According to DFT (r2SCAN), Zr2MoPd [P4/mmm, #123] has a shear modulus G of 46 GPa and an E of 125 GPa.

According to DFT (PBEsol), UMoC2 [Pnma] has a shear modulus G of 156 GPa and an E of 395 GPa.

At the r2SCAN+U level, YCrO4 [I41/amd] shows a shear modulus G of 50 GPa and an E of 134 GPa.

At the DFT (PBEsol) level, Ti4Zn3Ga [Pmmm, #47] shows a shear modulus G of 50 GPa and an E of 132 GPa.

At the DFT (r2SCAN) level, Ca24Ru5MoO36 [P-3, #147] shows a shear modulus G of 56 GPa and an E of 145 GPa.

According to DFT (r2SCAN), Mo5As4 [I4/m] has a shear modulus G of 91 GPa and an E of 230 GPa.

At the DFT (r2SCAN) level, Ag2CdGeTe2Se2 [C2] shows a shear modulus G of 14 GPa and an E of 38 GPa.

At the r2SCAN+rVV10 level, KLiBi2S4 [Cmcm, #63] shows a shear modulus G of 23 GPa and an E of 59 GPa.

According to DFT (r2SCAN), ordered W0.5Mo0.5 [Cmmm, #65] has a shear modulus G of 144 GPa and an E of 372 GPa.

At the DFT (r2SCAN) level, CrIr2Zn [P4/mmm, #123] shows a shear modulus G of 110 GPa and an E of 286 GPa.

According to r2SCAN+rVV10, Ta2MoSeS5 [Cm, #8] has a shear modulus G of 34 GPa and an E of 84 GPa.

At the r2SCAN+rVV10 level, Ta5W4 [I4/mmm] shows a shear modulus G of 76 GPa and an E of 208 GPa.